DFT results

## CaMgSnS4 in P2/m
r²SCAN+rVV10 results
volume: 22.3 A^3/atom

## PdZr8P4Se8 in R-3m
r²SCAN results
volume: 21.7 A^3/atom

## KCu₂NiO₆ (potassium copper nickel oxide) in Cmcm, No. 63
r²SCAN results
volume: 13.5 A^3/atom

## Cs₃Li₂CuTe₃ (cesium lithium copper telluride) in Cmme, No. 67
r²SCAN+rVV10 results
volume: 35.4 A^3/atom